Simulation summary

Task: estimate the SCAN0 result for CdZnCu<sub>4</sub>Ge<sub>2</sub>Te<sub>8</sub> in C2 (remark: doubtful: it includes the strain energy of another functional's geometry).
Answer: energy of mixing from Cu2CdGeTe4 and Cu2ZnGeTe4 in the C2 structure 2.688 meV/atom